Simulation summary

We ran HSE06-D3(BJ)//r2SCAN+rVV10 on the ligand transfer F* + HBr → Br* + HF, which hands Br to a top Hf atom (originally bonded to 5 F and 3 O) on fluorinated monoclinic HfO2(-111) surface at a F coverage of 18.3 nm⁻² (1.31 nm² cell) (remark: r2SCAN+rVV10 missed its lab check on barriers; a higher saddle may lie on the way; a lower path may exist; a surface atom is also pulled from its site; other bonds change too; the product has a lower form; the saddle covers only part of the step; the starting site has a lower form; the surface is metastable, as it has a lower form) and found that its overall barrier (largest rise from any state to a later one, desorption included) is 1.03 eV.